{"compound": "TaCoCuAl", "space_group": "No. 216", "method": "r2SCAN meta-GGA", "lattice parameter a [angstrom]": 5.958, "crystal density [g/cc]": 10.38, "avg. NN distance rNN [angstrom]": 2.580, "shortest interatomic distance d_min [angstrom]": 2.580}
{"compound": "YSi2", "space_group": "P6/mmm", "system": "Ag substituting for Y, 1 in 8", "method": "r2SCAN meta-GGA", "lattice parameter a [angstrom]": 4.007, "c lattice constant [angstrom]": 4.038, "avg. dopant–NN distance (12 neighbors) [angstrom]": 3.117, "change in average atomic volume [%]": 1.103}
{"compound": "zinc-blende GaAs", "space_group": "F-43m", "system": "W substituting for Ga, 1 in 16", "method": "r2SCAN meta-GGA", "lattice parameter a [angstrom]": 5.676, "avg. dopant–NN distance (4 neighbors) [angstrom]": 2.439, "change in average atomic volume [%]": 0.496}
{"compound": "HfNb2N3", "space_group": "No. 187", "method": "r2SCAN meta-GGA", "lattice parameter a [angstrom]": 3.016, "c lattice constant [angstrom]": 16.68}